Crystal, Space group, System, Method, Remark, Substitution energy [eV]
vanadium manganese cobalt silicide VMnCoSi, F-43m, "titanium on the vanadium site (Ti_{V}), 1 of 8 replaced", r2SCAN meta-GGA, doubtful, -0.46
intermetallic Co3Al, Fm-3m, "copper on the cobalt site (Cu_{Co}) (next to 4 Al and 4 Co), 1 of 24 replaced", SOGGA, doubtful: it includes the strain energy of another functional's geometry, 0.42
Hf3ZrC3N, Cm, "phosphorus on the nitrogen site (P_{N}) (next to 3 Hf and 3 Zr), 1 of 6 replaced", r2SCAN meta-GGA, doubtful, 2.63
MgZn2SeTe2, P3m1, "arsenic on the tellurium site (As_{Te}) (next to 3 Mg and 1 Zn), 1 of 18 replaced", r2SCAN meta-GGA, -, 1.62
Sc7GaN8, C2/m, "C substituting for N (site 2 of 4), 1 in 24", DFT (PBEsol), -, 4.02
rhodium cobalt antimonide RhCo3Sb12, R-3, "bismuth on the antimony site (Bi_{Sb}) (next to 1 Co, 1 Rh and 2 Sb), 1 of 24 replaced", GAM, -, 0.41
PbAt2, C2/m, "bromine on the astatine site (Br_{At}), 1 of 24 replaced", r²SCAN+rVV10, -, -0.53
intermetallic Ta3W4Mo, P4/mmm, "niobium on the tantalum site (Nb_{Ta}) (site 2 of 2), 1 of 12 replaced", PET-MAD-S 1.6 (machine-learned potential), -, 0.15
orthorhombic CaVO3, Pnma, "bismuth on the calcium site (Bi_{Ca}), 1 of 8 replaced", DFT (PBEsol), doubtful, 5.38
tetragonal magnesium orthotitanate, -, "tellurium on the titanium site (Te_{Ti}), 1 of 4 replaced", SOGGA, -, 6.99
Ag3Br2Cl2, P-1, "iodine on the bromine site (I_{Br}), 1 of 10 replaced", r2SCAN meta-GGA, -, 0.28
intermetallic Fe3Pt, R-3m, "palladium on the platinum site (Pd_{Pt}), 1 of 8 replaced", r2SCAN meta-GGA, -, 0.53
lanthanum palladium germanide La3Pd4Ge4, C2/m, "arsenic on the germanium site (As_{Ge}) (5-fold site), 1 of 12 replaced", HSE06 hybrid DFT, doubtful: it includes the strain energy of another functional's geometry, -0.53
chalcopyrite silver aluminum sulfide, -, "vanadium on the aluminum site, 1 of 8 replaced", r2SCAN meta-GGA, -, 0.87
Zr3AlC2 MAX phase, -, "ruthenium on the aluminum site (Ru_{Al}), 1 of 6 replaced", DFT (PBEsol), -, 1.18
Sr2AlO3H, I4mm, "cadmium on the aluminum site (Cd_{Al}), 1 of 9 replaced", PET-OMAD-S (machine-learned potential), -, 5.91
BaCaNi4Ge2, P-6m2, "Pt substituting for Ni (6-fold site), 1 in 16", r²SCAN+rVV10, doubtful: it includes the strain energy of another functional's geometry, -0.69
intermetallic KGa3, F222, "germanium on the gallium site (Ge_{Ga}) (4-fold site), 1 of 18 replaced", DFT (PBEsol), -, 0.48
calcium rhodium nickel boride Ca2Rh4NiB4, Fmmm, "copper on the rhodium site (Cu_{Rh}) (site 1 of 2), 1 of 12 replaced", DFT (PBEsol), -, 1.56
nickel silver copper oxide NiAg2CuO4, P2/m, "platinum on the nickel site (Pt_{Ni}), 1 of 4 replaced", DFT (PBEsol), -, 0.75
CuSeO4 (copper selenate), C2/c, "tellurium on the selenium site (Te_{Se}), 1 of 6 replaced", r2SCAN meta-GGA, doubtful, -0.21
Cu3Sn, P63/mmc, "Ge substituting for Sn, 1 in 6", r²SCAN+rVV10, doubtful: it includes the strain energy of another functional's geometry, 0.15
Ga2Al4N3P3, P3m1, "tellurium on the phosphorus site (Te_{P}) (next to 4 Ga), 1 of 12 replaced", DFT (PBEsol), doubtful, 1.63
Y4AsSe3, I4/mmm, "lanthanum on the yttrium site (La_{Y}) (next to 2 As and 4 Se), 1 of 16 replaced", DFT (PBEsol), -, -0.05